{"formula": "CdNiF6", "sg": "R-3, no. 148", "case": "uniaxial [0001] strain of +2%", "xc": "HSE06", "calculated direct band gap [eV]": 3.846, "harmonic mean of the directional hole effective masses [m_e]": 3.345}
{"formula": "Pb7Se3Te4", "sg": "R-3m, no. 166", "case": "uniaxial [0001] strain of -0.8%", "xc": "r2SCAN", "a-axis lattice constant [Å]": 4.526, "unit cell dimension c [Å]": 76.68, "calculated density [g cm⁻³]": 8.050, "average nearest-neighbour interatomic distance [Å]": 3.159, "smallest first-neighbour distance of selenium [Å]": 3.110, "maximum distance from Se to its first-shell neighbors [Å]": 3.113}